DFT (PBE) gives GaAl2N3 [No. 8] (uniaxial [100] strain of -3.6%) a lattice constant a of 11.16 Å, a lattice constant b of 3.183 Å, a lattice constant c of 7.535 Å, a density of 4.249 g/cm³, a mean distance to the nearest neighbour of 1.899 Å and a shortest distance from Al to its first shell of neighbours of 1.880 Å.

DFT (LDA) predicts that RuNiSi2 [No. 4] (-0.8% equibiaxial strain in (100)) has a lattice constant a of 4.573 Å, a lattice constant b of 4.543 Å, a lattice constant c of 4.502 Å, a density of 7.668 g/cm³, a mean distance to the nearest neighbour of 2.349 Å and a shortest distance from Si to its first shell of neighbours of 2.328 Å.

DFT (PBEsol) predicts that ZrGe2SiO8 [No. 65] (+1.6% equibiaxial strain in (001)) has a lattice constant a of 6.317 Å, a lattice constant b of 6.525 Å, a lattice constant c of 5.859 Å, a density of 5.399 g/cm³, a mean distance to the nearest neighbour of 1.869 Å and a shortest distance from Ge to its first shell of neighbours of 1.914 Å.

DFT (PBEsol) predicts that ordered InSb0.75As0.25 [No. 215] has a lattice constant a of 6.415 Å, a density of 5.657 g/cm³ and a mean distance to the nearest neighbour of 2.731 Å.

PBE+U gives EuAu3Si [No. 129] a lattice constant a of 6.384 Å and a lattice constant c of 5.334 Å.

DFT (PBEsol) predicts that TaW2MoN4 [No. 156] (+1.2% equibiaxial strain in (0001)) has a lattice constant a of 3.004 Å, a lattice constant c of 12.35 Å, a density of 12.05 g/cm³, a mean distance to the nearest neighbour of 1.970 Å, a shortest distance from W to its first shell of neighbours of 1.952 Å and a longest distance from W to its first shell of neighbours of 2.087 Å.

r²SCAN+D3(BJ) gives MoSeS [No. 164] (+0.8% equibiaxial strain in (0001)) a lattice constant a of 3.259 Å, a lattice constant c of 25.26 Å, a density of 5.918 g/cm³, a mean distance to the nearest neighbour of 2.470 Å, a shortest distance from S to its first shell of neighbours of 2.422 Å and a longest distance from S to its first shell of neighbours of 2.423 Å.

PBE+D3(BJ) gives MoSTe [No. 8] (uniaxial [001] strain of +3%) a lattice constant a of 13.43 Å, a lattice constant b of 3.308 Å, a lattice constant c of 5.897 Å, a density of 6.623 g/cm³, a mean distance to the nearest neighbour of 2.508 Å and a shortest distance from S to its first shell of neighbours of 2.406 Å.